First-principles data

LaPt2Au2 in Immm
functional: HSE06
remark: doubtful: the cell and its end members may not have kept one structure
ΔE_mix vs. I4/mmm LaAu₄ and I4/mmm LaPt₄: -56.07 meV atom⁻¹

Ba2 F5 in No. 72
functional: PBEsol
density of states within about 0.4 eV of the Fermi energy: 0.964 states/eV per atom
Voigt–Reuss–Hill shear modulus: 25.80 GPa
VRH Young's modulus: 68.03 GPa
Poisson's ratio (Voigt–Reuss–Hill average): 0.319